Simulation summary

| Formula | Symmetry | System | Functional | Adsorption energy of whole CH4 in r2SCAN [eV] |
|---|---|---|---|---|
| nickel rhodium silicide (NiRhSi) | P$\bar{6}$2m | (11$\bar{2}$1) facet | r²SCAN | -0.27 |
| Zr2Ni2SnSb | P-4m2 | (101) surface | r²SCAN | -0.33 |
| nickel rhodium gallium germanide (Ni$_3$RhGa$_3$Ge) | R3 | (3$\bar{1}$$\bar{2}$1) facet | r²SCAN | -0.14 |
| thorium rhodium phosphide (ThRhP) | P6$_3$/mmc | (10$\bar{1}$2) facet | r²SCAN | -0.25 |
| Y-Cu-Pb compound YCuPb | P6$_3$mc | (10$\bar{1}$2) facet | r²SCAN | -0.24 |